First-principles data

With r²SCAN, we obtain for MgPtAgGa (F-43m) a heat of formation of -0.47 eV/atom.
Calculations on orthorhombic ZnSiAs2 (No. 40) with HSE06 (remark: doubtful: it includes the strain energy of another functional's geometry) yield a heat of formation of -0.22 eV/atom. Measurements on ZnSiAs2 (I-42d) find a formation enthalpy of -92.9 kJ/mol.
With SevenNet-0 (machine-learned potential), we obtain for Y2CS (P63/mmc) a heat of formation of -1.30 eV/atom.
Calculations on trigonal Pt2MgSrSi2 (No. 164) with PET-OMAD-S (machine-learned potential) yield a heat of formation of -0.86 eV/atom.
With LAK, we obtain for monoclinic K2RbFrBr4 (No. 10) (remark: doubtful: it includes the strain energy of another functional's geometry) a heat of formation of -2.09 eV/atom.
With HSE06+D3(BJ), we obtain for monoclinic PdVTe4 (No. 8) (remark: doubtful: it includes the strain energy of another functional's geometry) a heat of formation of -0.35 eV/atom.
With HSE06, we obtain for monoclinic RbK5Br6 (No. 8) a heat of formation of -1.90 eV/atom.
With PBEsol, we obtain for triclinic Pb2Ag3CuTe6 (No. 1) a heat of formation of -0.02 eV/atom.
Calculations on monoclinic Ba2SiO2S2 (No. 11) with r²SCAN+D4 yield a heat of formation of -2.63 eV/atom.
Calculations on CaAu3Zn3 (P63/m) with PBEsol yield a heat of formation of -0.35 eV/atom.
Calculations on tetragonal PtPdCaGe2 (No. 119) with LDA (remark: doubtful: it includes the strain energy of another functional's geometry) yield a heat of formation of -0.77 eV/atom.
With r²SCAN+SOC, we obtain for monoclinic LaK3F6 (No. 12) (remark: doubtful: it includes the strain energy of another functional's geometry) a heat of formation of -3.51 eV/atom.
With HSE06, we obtain for trigonal RhBa2 (No. 164) (remark: doubtful: it includes the strain energy of another functional's geometry) a heat of formation of -0.25 eV/atom.
Calculations on monoclinic VNiO4 (No. 15) with r²SCAN+rVV10 (remark: doubtful: it includes the strain energy of another functional's geometry) yield a heat of formation of -1.89 eV/atom.
Calculations on hexagonal Ga5PdSc3 (No. 189) with optB88-vdW (remark: doubtful: it includes the strain energy of another functional's geometry) yield a heat of formation of -0.71 eV/atom.
With r²SCAN, we obtain for YAuCuIn (F-43m) a heat of formation of -0.56 eV/atom.
Calculations on K7NaO4 (Imm2) with optB88-vdW yield a heat of formation of -1.33 eV/atom.
Calculations on trigonal HfCu2P2 (No. 164) with vdW-DF2 (remark: doubtful: it includes the strain energy of another functional's geometry) yield a heat of formation of -0.41 eV/atom.
Calculations on orthorhombic PdNaKAs2 (No. 63) with WC (remark: doubtful: it includes the strain energy of another functional's geometry) yield a heat of formation of -0.48 eV/atom.
With LAK, we obtain for tetragonal Y4Sb2PBi (No. 123) (remark: doubtful: it includes the strain energy of another functional's geometry) a heat of formation of -1.17 eV/atom.
Calculations on monoclinic Zn8PdCa3 (No. 12) with optB88-vdW (remark: doubtful: it includes the strain energy of another functional's geometry) yield a heat of formation of -0.43 eV/atom.
Calculations on orthorhombic Pt2GeSn (No. 59) with SevenNet-l3i5 (machine-learned potential) yield a heat of formation of -0.51 eV/atom.
With vdW-DF, we obtain for Rb2TiBr2Cl4 (I4/mmm) a heat of formation of -2.08 eV/atom.
With r²SCAN, we obtain for rhombohedral CuNiSr2 (No. 160) a heat of formation of -0.04 eV/atom.
With PBEsol, we obtain for Ca3Mg5C16 (Fmmm) a heat of formation of 0.35 eV/atom.
Calculations on orthorhombic NiNbGe (No. 62) with SevenNet-0 (machine-learned potential) yield a heat of formation of -0.52 eV/atom.
With LDA, we obtain for TiZn3 (P63/mmc) (remark: doubtful: it includes the strain energy of another functional's geometry) a heat of formation of -0.22 eV/atom.
Calculations on monoclinic Sb4As2Se3 (No. 12) with PBEsol yield a heat of formation of -0.09 eV/atom.
Calculations on triclinic TiTeSe4O12 (No. 2) with MS2 (remark: doubtful: it includes the strain energy of another functional's geometry) yield a heat of formation of -1.17 eV/atom.
Calculations on monoclinic In3Mg8 (No. 12) with TM (remark: doubtful: it includes the strain energy of another functional's geometry) yield a heat of formation of -0.07 eV/atom.
Calculations on BaGa4Al3 (P4/mmm) with r²SCAN+SOC yield a heat of formation of -0.26 eV/atom.
Calculations on monoclinic Cu2Ag4Fr2Te3S (No. 8) with r²SCAN yield a heat of formation of -0.43 eV/atom.